Simulation summary

compound; space group; theory; result
Ni2 Sb1 Sc5; I4/mcm, tetragonal; DFT (r2SCAN); "theoretical density 4.86 g/cm3; decomposition energy ΔE_d (compound minus competing phases) 15 meV per atom; cohesive energy (E_coh) 4.57 eV atom⁻¹; total DOS at the Fermi energy 0.81 per eV per atom"
Ag2 Be1 O4; P4/nmm, tetragonal; r2SCAN+rVV10; "theoretical density 5.83 g/cm3; decomposition energy ΔE_d (compound minus competing phases) 103 meV per atom; cohesive energy (E_coh) 3.97 eV atom⁻¹"
Ni8Nb15MoO48; P1; r2SCAN+U; "theoretical density 5.62 g/cm3; decomposition energy ΔE_d (compound minus competing phases) 3 meV per atom"
Ba7 Cu8 O48 Pt1 Si16; P1, triclinic; hybrid DFT (HSE06); "theoretical density 4.30 g/cm3; decomposition energy ΔE_d (compound minus competing phases) 27 meV per atom"